Calculated properties

At the PBEsol level, HfNaO₆ScTi (space group F4̄3m) shows a V/N of 12.1 Å³ per atom.
According to PBEsol, Ag₂AsFO₃ (space group C2/c) (uniaxial [100] strain of -4.5%) has a length of lattice vector a of 9.328 Å, a b-axis length of 5.521 Å, a c-axis lattice parameter of 15.38 Å, a crystal density of 6.032 g/cc, an average nearest-neighbor distance of 1.879 Å and a shortest Ag nearest-neighbour distance of 2.261 Å.
At the PBEsol level, ordered Mg₀.₄Zn₀.₆O (space group Cm) ((001) biaxial strain, ε∥ = +2.4%, ε⊥ = 0) shows an electron effective mass of 0.22 m0.
At the PBE+D3(BJ)-ATM level, S₂Se₂TiZr (space group P3m1) shows a bulk elastic modulus of 36 GPa.
According to PBEsol, IrLi₄O₆Ru (space group C2) (+0.8% (010) biaxial strain) has a maximum site-projected spin moment of 1.290 μB.
At the PBE+D3(BJ) level, zirconium tetrachloride (ZrCl₄) (space group P2/c) (-0.75% (010) biaxial strain) shows a longest Cl bond length in the first coordination shell of 2.680 Å and a strain component in the direction normal to (010) of 0.579 %.
According to HSE06, ordered Ga₀.₆Al₀.₄As (space group R3m) has a calculated Eg of 1.76 eV. As measured, Ga0.6Al0.4As (alloy, F-43m) has a band gap of 1.92 eV (film, 296 K, band-edge photoluminescence peak energy, composition by AES).
According to PBE, ordered Zn₀.₅Hg₀.₅Te (space group P4/mmm) has an average DOS within approximately ±0.2 eV of the Fermi level of 0.459 states/eV per atom and a mean Fermi velocity ⟨vF⟩ of 7.477 10⁵ m/s.
At the SevenNet-l3i5 (machine-learned potential) level, CsScCl4 (space group R-3m) shows a frequency of the lowest Γ-point optical mode (negative values denote imaginary frequencies) of -59.11 cm-1.
According to rigid-ion Morse (force field), BaCaO₆Ti₂ (space group P4/mmm) (under +3.6% shear between [110] and [001]) has a strain energy of 5.848 meV atom⁻¹ and a τ of 4.288 GPa.
According to PET-OMat-S (machine-learned potential), ordered Sn₀.₅Ge₀.₂₅Si₀.₂₅ (space group Cm) has a frequency of the lowest Γ-point optical mode (negative values denote imaginary frequencies) of 37.62 cm-1.
According to MACE-MPA-0 (machine-learned potential), ScInO3 (space group R32) (R32 order with 12% unlike pairs) has an enthalpy of formation of -2.68 eV/atom.
At the HSE06 level, AgAl₂CuSe₄ (space group I4̄) shows a calculated Eg of 2.19 eV.
According to PET-OMat-S (machine-learned potential), MnPt6Ni5 (space group P4/mmm) has a frequency of the lowest Γ-point optical mode (negative values denote imaginary frequencies) of 37.85 cm-1.
According to SevenNet-0 (machine-learned potential), NbW₂ (space group I4/mmm) has an enthalpy of formation of -0.17 eV/atom.
At the r2SCAN level, CdI2-type magnesium chloride (+1.5% (0001) biaxial strain) shows a hole effective mass (harmonic mean over directions) of 1.305 m0.